We ran r²SCAN on Ag4Mg3Y [#123] and found that its small-sphere absorption in water over the 400–700 nm range is 24 μm²/μm³ and its small-sphere absorption in water over the 700–1350 nm range is 4.0 μm²/μm³.